| Formula | System | Functional | Remark | E_a from the adsorbed reactant [eV] |
|---|---|---|---|---|
| reaction Al(iPr-amd)(CH3)* → Al(iPr-amd)* + CH3* on Al/Ni-terminated NiAl(110) | iPr-amd: N,N'-diisopropylacetamidinate | optB88-vdW//rev-vdW-DF2 | the same calculation in rev-vdW-DF2 missed its lab check | 0.80 |
| loss of one H atom from adsorbed CH3C(N)NC(CH2)O to the Cu(111) surface, leaving CH3C(N)NC(CH)O* and H* | - | r2SCAN+rVV10//rev-vdW-DF2 | the same calculation in rev-vdW-DF2 missed its lab check | 1.35 |